At the PET-OMAD-S+D3(BJ) (machine-learned potential) level, AgBa2Bi2Li [P-6m2] shows a lowest optical phonon at the zone centre (negative if imaginary) of 30.04 cm⁻¹. According to SevenNet-0 (machine-learned potential), Au3Cd2Si [R-3m] (on the lattice of Cd2Ni3Si) has a lowest optical phonon at the zone centre (negative if imaginary) of -118.6 cm⁻¹.